Cs5PaS5 in C2
functional: hybrid DFT (HSE06)
computed smallest direct gap: 3.18 eV
computed band gap with SOC: 2.93 eV
computed direct band gap with SOC: 2.94 eV

AmF10Rb4 in C2/m
functional: DFT (r2SCAN)
computed smallest direct gap: 1.03 eV
computed band gap with SOC: 0.98 eV